Task: estimate the HSE06 result for Y4Cu4O4Se3S (#107).
Answer: me* 0.28 m_0